1. Li₃Ge₂Cl₇ (P1̄): r²SCAN+rVV10 magnetic moment 0.00 μB/atom
2. SrAl₂I₈ (P2/c): r²SCAN+rVV10 magnetic moment 0.00 μB/atom
3. rutile GeO2 (P42/mnm): r2SCAN magnetic moment 0.00 μB/atom
4. TcRh₃ (P3̄m1): r2SCAN magnetic moment 0.00 μB/atom
5. TlNbO₃ (R3̄): r²SCAN+U+rVV10 magnetic moment 0.00 μB/atom
6. BaIBr (P4/nmm): r2SCAN magnetic moment 0.00 μB/atom
7. LuCuO2 (P63/mmc): r2SCAN magnetic moment 0.00 μB/atom
8. Pt₂ZrAl (P6₃/mmc): r2SCAN magnetic moment 0.00 μB/atom
9. PrRuRh₂B₂ (P6₂22): r²SCAN+rVV10 (remark: 4f moments left out) magnetic moment 0.00 μB/atom
10. Pd₂CuGa (Cmcm): r2SCAN magnetic moment 0.00 μB/atom
11. Mn3As4 (C2/m): r2SCAN magnetic moment 1.32 μB/atom
12. LaLuSe3 (Cmcm): rev-vdW-DF2 magnetic moment 0.00 μB/atom
13. Li2WO4 (P-1): PBEsol magnetic moment 0.00 μB/atom
14. NaLi₂InP₂ (I4̄2d): r²SCAN+rVV10 magnetic moment 0.00 μB/atom
15. A15 Mo₃Ge: r2SCAN magnetic moment 0.00 μB/atom
16. P5S (Pm): r2SCAN magnetic moment 0.00 μB/atom
17. BaGe₂H (P4/nmm): r²SCAN+rVV10 magnetic moment 0.00 μB/atom
18. Rb₂LiBiF₆ (P4/mmm): HSE06 magnetic moment 0.00 μB/atom
19. BeGa2I4 (P1): r²SCAN+rVV10 magnetic moment 0.00 μB/atom
20. NaCl-type ThN: PBE magnetic moment 0.00 μB/atom
21. double perovskite Cs₂NaYI₆: r2SCAN magnetic moment 0.00 μB/atom
22. Ti₂GaSb₃ (P4̄m2): r2SCAN magnetic moment 0.00 μB/atom
23. Li2MnWO6 (R3): r2SCAN (remark: the magnetic order is undecided) magnetic moment 0.30 μB/atom
24. La₃Bi₂SbTe₂ (I4/mmm): r2SCAN magnetic moment 0.00 μB/atom